Crystal	Functional	Remark	Activation barrier from the separately adsorbed reactants [eV]
reaction Co(CH3CH(CH2)CH3)Cl* + H* → CoCl* + CH3CH(CH3)CH3* on Al/Co-terminated CoAl(110)	rev-vdW-DF2	this method missed its lab check; the program warned about an electronic state	0.96
conversion of adsorbed CH3NC(CH)O and adsorbed oxygen into adsorbed CH3NC(C)O and adsorbed OH on Ru(10-11)	optB88-vdW//rev-vdW-DF2	the same calculation in rev-vdW-DF2 missed its lab check	1.29
conversion of adsorbed MoOCl4 and adsorbed boron into adsorbed MoOCl3 and adsorbed BCl on Mo(321)	rev-vdW-DF2	this method missed its lab check; a much lower path may exist; only an estimate, as no saddle converged; further bonds break past the saddle	1.67
conversion of adsorbed CHCH(O)CHC and adsorbed oxygen into adsorbed CCHCH(C)O and adsorbed OH on Ir(111)	optB88-vdW//rev-vdW-DF2	the same calculation in rev-vdW-DF2 missed its lab check; a much lower path may exist	1.55
the reaction TiHBr3* + H* → TiBr3* + H2* on Al-terminated Al3Ti(110)	RPBE//rev-vdW-DF2	the saddle is only one stage's, and another may be higher; DFT didn't follow the whole path	0.79
conversion of adsorbed CH3OH and adsorbed fluorine into adsorbed CH3O and adsorbed HF on Rh(111)	RPBE//rev-vdW-DF2	a lower minimum lies just before the saddle	0.07
reaction SiF* + H* → HF* + Si* on Si-terminated C49-TiSi2(021) (axes a < c < b)	rev-vdW-DF2	this method missed its lab check	2.22
conversion of adsorbed CH3CH(CH)NC(CH3)NCH(CH)CH3 and adsorbed oxygen into adsorbed CH3CH(C)NC(CH3)NCH(CH)CH3 and adsorbed OH on Co(0001)	optB88-vdW//rev-vdW-DF2	the same calculation in rev-vdW-DF2 missed its lab check	1.42
reaction TiBr4* + H* → TiBr3* + HBr* on the N/Ti-terminated TiN(100) surface	optB88-vdW//rev-vdW-DF2	the same calculation in rev-vdW-DF2 missed its lab check; freeing the products takes more than this barrier; only an estimate, as no saddle converged; a reactant or product has no intact minimum	2.00
the reaction NH3* + I* → NH2* + HI* on Si-terminated TaSi2(10-12)	r2SCAN+rVV10//rev-vdW-DF2	the same calculation in rev-vdW-DF2 missed its lab check; the surface itself rearranges	1.55
the reaction H2O* + Cl* → HCl* + OH* on Si-terminated IrSi(011) (axes b < a < c)	optB88-vdW//rev-vdW-DF2	the same calculation in rev-vdW-DF2 missed its lab check; only an estimate, as no saddle converged; the top lies below the separated reactants or products	0.40
adsorbed SiH4 + adsorbed Cl → adsorbed SiH3 + adsorbed HCl on Si-terminated CoSi2(111)	RPBE//rev-vdW-DF2	an adsorbed state has a lower form, perhaps behind a barrier; only an estimate, as no saddle converged	0.48